| compound | symmetry | system | functional | remark | result |
|---|---|---|---|---|---|
| polar orthorhombic (Pca21) ZrO2 with Y on 3.12% of the cation sites and Cl on 1.56% of the anion sites | - | stress-free, one quasi-random Zr31YO63Cl cell, uniform polarization reversal with oxygen crossing the cation planes, through Pbcm | PBEsol | the same calculation in r2SCAN+rVV10 missed its lab check; real films switch at far lower fields | homogeneous-switching coercive field from the path's steepest slope, forward 14.0 MV/cm; intrinsic coercive field for backward switching, from the steepest slope of the energy path 13.5 MV/cm |
| CH₃OH(a) → CH₃(a) + OH(a) at the Al-terminated NiAl(100) surface | - | - | r2SCAN+rVV10//rev-vdW-DF2 | the same calculation in rev-vdW-DF2 missed its lab check; may include the slab's own magnetism | barrier height from the adsorbed reactant to the transition state 0.92 eV; apparent activation energy relative to the gas-phase reactant -0.24 eV |
| cubic gallium monoarsenide | - | S(As)-C(As) associate, charge 0, atom: S with 4 Ga at 2.45 to 2.69 Å, part of the defect | r²SCAN | - | ground-state Bader charge of S -0.88 e |
| bare α-Al2O3(0001) | - | band of the antisymmetric deformation of CH3 bonded to Si (the higher in wavenumber of 2 such; one mode per cell) at the reacting site after the step SiMe3Cl → SiMe3* + Cl*, 1.4 nm² cell | PBEsol | not checked against measurements; other bonds also changed, which the equation doesn't show; the product may have lower forms | infrared intensity per cell for polarization perpendicular to the surface 2.9 km/mol |
| single Co interstitial in low-density amorphous SiO₂ | - | q = +1, cell-to-cell mean | r2SCAN+rVV10 on r2SCAN geometries | not checked against measurements; the glass is a bond-switching model | Em (10 Å, from lowest-energy site) 0.69 eV |
| β-Si3N4(0001) with 6.0 NH2 and 6.0 NH per nm² | - | reaction Co(CO)3(NO) → Co(CO)2(NO)* + CO (neutral ligand's displacement), 1.50 nm² cell | r2SCAN+rVV10 | - | Bader charge on the reacting N atom in the transition state -1.52 e; Bader charge on the reacting Co atom in the transition state 0.83 e; Bader charge on the reacting C atom in the transition state 1.07 e |
| O vacancy with added S near the interface of orthorhombic Hf₀.₅Zr₀.₅O₂(100) on amorphous SiO₂ | - | within orthorhombic-phase Hf₀.₅Zr₀.₅O₂ at a distance of 0.7 Å from interface 1 | HSE06 | one site in one model; a lower state of another sort isn't counted; the defect moves or rebonds away from this site; includes a wider rearrangement of the stack; not checked against measurements | binding energy (positive if bound) relative to a free S atom (Fermi level at the VBM of orthorhombic Hf0.5Zr0.5O2) 8.91 eV |
| Be segregated to the coincidence interface between Mo(001) and TiN(001) | - | one solute per 0.79 nm² of interface, lattice-matched at 8:9 surface cells with a 45° twist, mismatch strain of -0.7% and -0.7% taken up by TiN | r²SCAN | not checked against measurements; an idealized interface, with no sites tried inside the TiN | free-surface segregation energy of a substitutional solute in bulk molybdenum, segregated to the TiN fracture surface (negative if bound) 1.16 eV |
| non-crystalline In–Ga–Zn oxide with [In]:[Ga]:[Zn] = 1:3:6 | - | Ga atom (bonded to 4 O; 2.43 Å from the defect) at interstitial H (charge +1; as a hydroxyl; nearest metals Zn at 2.2 Å, Zn at 2.4 Å, Ga at 2.4 Å, In at 2.7 Å and Zn at 2.8 Å) | r²SCAN | not checked against measurements; a learned potential made the glass; without the cell's charged background, about 0.2 eV higher per unit of positive charge; with the core hole its sign may differ | Ga 1s BE shift (initial state only) vs. mean Ga BE of the defect-free film -0.14 eV; initial-state Ga 1s core-level shift (CLS) from the same atom's binding energy in the pristine structure 0.06 eV |
| wurtzite gallium mononitride | - | Zn(Ga)-Li(Ga) associate, net spin moment: 2 μB for charge -1, 1 μB for charge -2 | HSE06 + one-dimensional multiphonon theory | the pair isn't bound at some charges; from an extrapolated curve; near or past the s-wave limit, so it only shows fast capture; such values missed their lab check badly, and real capture can be far faster | hole capture cross section by direct multiphonon emission at 300 K for the defect in charge state -2 1.3e-13 cm²; hole capture cross section by direct multiphonon emission at 150 K for the defect in charge state -2 1.8e-13 cm²; hole capture cross section by direct multiphonon emission at 450 K for the defect in charge state -2 1.3e-13 cm²; hole capture coefficient Cp at 300 K by direct multiphonon capture, initial charge state -2 1.3e-06 cm³/s; apparent activation energy Eσ for hole capture at charge -2, from the cross-section near 300 K 0.00 eV |
| HfZrO4 | Pc | Cr on Hf's site, polar orthorhombic phase, Hf and Zr in alternate (001) planes, charge 0, spin 1, about C1 symmetry, nucleus: O with 1 Cr at 1.87 Å and 2 Zr at 2.08 to 2.21 Å, 1.87 Å from the atom with the most spin | DD-PBE0 on HSE06 geometries | - | a_iso(¹⁷O) 3.03 MHz; axial component of the ¹⁷O hyperfine tensor, (A∥ − A_iso)/2 -4.21 MHz; e²qQ/h for ¹⁷O -4.20 MHz; Voronoi spin population of the atom -0.007 electrons |
| Br-modified Mo(110) (7.2 Br nm⁻² added to the bare surface) | - | recoil ejection of MoBr from the surface, whole MoBr group kicked away from the surface along its normal, ligands shared with neighbours included, 10 Mo-Mo, 1 Mo-Br and 2 Br-Mo surface bonds, Mo 2.07 Å below the topmost atom, 0.84 nm² slab cell at 0 K | r²SCAN | - | mean Bader charge ⟨q_Br⟩ of its bonding partners before the recoil -0.50 e; mean Bader charge ⟨q_Mo⟩ of its bonding partners before the recoil 0.14 e |
| protolytic elimination of CH₄ from Ta(CH₃)₃Cl₂ + PH₃ to form Ta(CH₃)₂(PH₂)Cl₂ in the gas phase | - | - | transition-state theory with Eckart tunneling on PBE0-D3(BJ)//ωB97X-D3(BJ) | the same calculation in ωB97M-V missed its lab check on rates | log₁₀ of the rate coefficient in cm³ molecule⁻¹ s⁻¹ at 100 °C in the high-pressure limit -25.7; log₁₀ of the rate coefficient in cm³ molecule⁻¹ s⁻¹ at 200 °C in the high-pressure limit -23.3; log₁₀ of the rate coefficient in cm³ molecule⁻¹ s⁻¹ at 300 °C in the high-pressure limit -21.6; log₁₀ of the rate coefficient in cm³ molecule⁻¹ s⁻¹ at 400 °C in the high-pressure limit -20.4 |
| gaseous Al(NMe2) | - | name: (dimethylamido)aluminium | G0W0@ωB97X-D3(BJ)//ωB97X-D3(BJ) | - | electron binding energy of occupied level 1, numbered downward from the highest with degenerate levels taken together 8.4 eV |
| ZnSe (F-43m) with a substitutional sodium concentration of 1.4×10²¹ cm⁻³ (6.25% of the zinc sublattice) | - | regularly spaced neutral dopants, constrained to the pristine r2SCAN cell, no SO coupling | TASK on r2SCAN geometries | not checked against measurements | hole–dopant scattering potential (rms matrix element × cell volume) for states 0.78 Å⁻¹ apart and 0.21 eV from the band edge 52 eV Å³ |
| hexagonal zinc monoxide | #186 | B4 phase, fixed isotropic pressure 4 GPa, tensile axis [0001], all other stresses relaxed, hydrostatic state as the reference for stress and strain | r²SCAN | - | ε_trans (⊥ load, ⊥ [21̄1̄0]) at ε_axial = +15% -4.4 %; ε_trans (⊥ load, ⊥ [21̄1̄0]) at ε_axial = +17.5% -4.8 %; ε_trans (⊥ load, ⊥ [21̄1̄0]) at ε_axial = +18.8% -4.7 %; ε_trans (⊥ load, ⊥ [21̄1̄0]) at ε_axial = +20% -4.6 %; ε_trans (⊥ load, ⊥ [21̄1̄0]) at ε_axial = +21.2% -4.2 %; ε_trans (⊥ load, ⊥ [21̄1̄0]) at ε_axial = +22.5% 0.5 % |
| hydrogenated amorphous silicon carbonitride (a-SiCN:H, 21 at.% H, Si₄₆N₃₂C₂₆H₂₈ cell) | - | reaction Si-N + H2 → Si-H + H-N of one molecule with one Si-N bond, one 1.87 Å bond picked for low TS energy and forming Si–N–Si angles of 108° and 133°, with 3 N and 1 C on the attacked Si and 3 Si on the leaving N | r2SCAN on r2SCAN+rVV10 geometries | the same calculation in r2SCAN+rVV10 missed its lab check on reaction energies; the glass is a bond-switching model; this glass's gap and easiest reactions may be those of defects | energy of reaction from the separated gas molecule and glass, negative when energetically favored -0.67 eV |
| Zn-doped InSb (F-43m, 2.3×10²⁰ cm⁻³, 1.56% of In sites substituted) | - | ordered neutral dopants, r2SCAN+rVV10 lattice parameters of the pristine host, spin-orbit coupling neglected | LAK on r2SCAN geometries | not checked against measurements | Fermi velocity relative to that of the undoped band, corrected for supercell zone folding 0.99; spectral weight of the unfolded band at the Fermi surface 99 %; proportion of the band's wavefunction weight on Zn sites at E = EF 0.6 %; replaced-atom character of the undoped band at the Fermi surface 0.3 % |
| amorphous Ga-Zn oxide (Ga:Zn = 1:1) | - | O atom (bonded to 1 Ga and 3 Zn at 1.94 to 2.01 Å), defect-free, quenched sample 7 | HSE06 on r2SCAN geometries | such values missed their lab check; a learned potential made the glass | ¹⁷O C_Q -2.65 MHz |
| amorphous oxide of In and Zn in the atomic ratio 2:1 | - | In atom (bonded to 5 O; to 6 O without the defect; 2.41 Å from the defect) at an O vacancy holding one H (charge +1; as H on metal; the missing O was bonded to 3 In; nearest metals In at 2.0 Å, In at 2.3 Å, In at 2.4 Å, In at 3.1 Å and In at 3.2 Å) | r²SCAN | such values missed their lab check, which had only other elements; a learned potential made the glass; the structure isn't a minimum in HSE06 | C_Q(¹¹⁵In) -313 MHz; EFG asymmetry parameter η 0.38 |
| pristine Pt(111) | - | ordered monolayer of the phosphonic acid C2H7O3P (R-PO(OH)2 → RPO3H* + ½ H2, R = ethyl), Γ = 4.28 molecules nm⁻², 2/cell | r2SCAN+rVV10 on rev-vdW-DF2 geometries | this kind of calculation missed its lab check; such changes were mostly too negative | Φ_coated − Φ_uncoated -2.05 eV |
| rhombohedral lanthanum aluminium oxide | - | Mo(Al), atoms exchanged with reservoirs of the pure elements | r2SCAN with HSE06 band edges | not checked against measurements | E_form (EF at midgap) 4.11 eV; q minimizing the formation energy E_f(q) at EF = Eg/2 above the VBM 2 e |
| non-crystalline In–Ga–Zn oxide with [In]:[Ga]:[Zn] = 3:2:1 | - | O atom (bonded to 2 In and 1 Ga at 1.85 to 2.20 Å), quenched sample no. 7, free of defects | HSE06 on r2SCAN geometries | such values missed their lab check; a learned potential made the glass | ¹⁷O C_Q -3.96 MHz |
| reaction Ir(C2H4)2(acac)* → Ir(CH3C(O)CC(CH3)O)(C2H4)2* + H* on Ir(111) precovered with 5.6 NH per nm² | - | 1.61 nm² cell, acac: acetylacetonate | harmonic transition-state theory on RPBE//rev-vdW-DF2 | the layer has a lower arrangement that the search missed; the layer rearranges into a higher form than its reference, and a lower one may exist; the search may have missed a lower arrangement of the layer; may be too fast, as any rise to the separated fragments isn't counted | log10 γ (reaction probability per gas-phase collision with the surface, no blocking by the layer, 300 °C) -31.9 |
| AlN(0001), with three F for every four top Al atoms | - | C atom (bonded to 3 H and Al) of intact adsorbed AlMe2Cl, coverage 1.00 per nm² | HSE06 ΔSCF on r2SCAN+rVV10 geometries | not checked against measurements; the slab has an unscreened polarization field; at best metastable, as a reacted form is lower; a bond of the surface opens | C 1s binding energy shift relative to C bonded to 3 H and Al in gas-phase AlMe2Cl -0.32 eV |
| amorphous SiO₂ with a free OH density of 1.4 nm⁻² | - | etch step (*O)SiF3 + HF(g) + HF(g) → *OH + HF(g) + SiF4(g) (HF breaking the last Si-O back bond, with a second HF as the proton's relay; once the site has reacted with 2 HF), Si site, reactant r(Si-F) = 1.56, 1.57, 1.58 Å and r(Si-O) = 1.59 Å, rupture of the 1.59 Å bond, A_cell = 1.45 nm² | rev-vdW-DF2//r2SCAN+rVV10 | r2SCAN+rVV10 missed its lab check on barriers; a higher saddle may lie on the way; one patch of a glass that a learned potential made; one site of one small amorphous model; the surface is metastable, as it has a lower form | activation energy from the adsorbed state 0.99 eV; barrier height relative to the separated reactants -0.13 eV; reverse activation barrier with respect to the adsorbed final state 0.65 eV; overall Ea (max. rise from any state to a later one, incl. desorption) 1.16 eV |
| a-Al₂O₃-coated MoS₂ monolayer | - | Mo atom (bonded to 5 S at 2.37 to 2.39 Å; 2.4 Å from the defect's centre; 2.9 Å into the monolayer MoS2 from the other interface) at an S vacancy (charge -2; spin moment 2 μB; 1.6 Å into the monolayer MoS2 from the interface) in a stack | PBEsol ΔSCF on HSE06+D3(BJ) geometries | atoms' shifts narrowly missed their lab check; one small model of the interface; the mean of any spin-split line | ΔEB(Mo 3d) relative to the same atom in the defect-free system -1.51 eV |
| protolytic elimination of HCl from TaCl₄I + HI to form TaCl₃I₂ in the gas phase | - | - | PBE0-D3(BJ)//ωB97X-D3(BJ) | the same calculation in ωB97M-V missed its lab check on activation energies | 298 K activation enthalpy for the singlet channel measured from the separated-reactant asymptote 13.1 kJ/mol |
| pristine Pd(111) | - | ordered monolayer of the phosphonic acid C18H39O3P (R-PO(OH)2 → RPO3H* + ½ H2, R = octadecyl), Γ = 5.09 molecules nm⁻², 1/cell | rev-vdW-DF2 | this kind of calculation missed its lab check; r2SCAN+rVV10's magnetism here may be an artefact; such tilts were far too large | tilt angle of the tails relative to the surface normal 32 deg |
| surface reaction CH₃C(O)O_ads → CH₂C(O)O_ads + H_ads on single-crystal Rh(100) | - | - | optB88-vdW//rev-vdW-DF2 | the same calculation in rev-vdW-DF2 missed its lab check | barrier height from the adsorbed reactant to the transition state 0.71 eV |
| Al8SbAs7 | F-43m | Hf on Al's site, an ordered alloy, on the 16e site with 4 As neighbours at a mean 2.48 Å | r2SCAN with HSE06 band edges + a polaron self-interaction correction | this method missed its lab check on levels | zero-phonon line for hole capture in charge state 0 1.36 eV; lattice relaxation energy for hole capture by the 0 charge state 0.09 eV; free-to-bound emission linewidth at 300 K (hole capture in charge state 0) 0.16 eV |
| non-crystalline In–Ga–Zn oxide with [In]:[Ga]:[Zn] = 3:1:1 | - | O atom (bonded to 2 In, 1 Ga and 1 Zn; 3.13 Å from the defect) at an O vacancy holding two H (charge 0; as two H on metals; the missing O was bonded to 1 In and 2 Ga; nearest metals Ga at 2.0 Å, Ga at 2.2 Å, In at 2.7 Å, In at 3.4 Å and In at 3.6 Å) | r²SCAN | not checked against measurements; a learned potential made the glass; with the core hole its sign may differ | O 1s BE shift (initial state only) vs. mean O BE of the defect-free film -0.30 eV; initial-state O 1s core-level shift (CLS) from the same atom's binding energy in the pristine structure 0.02 eV |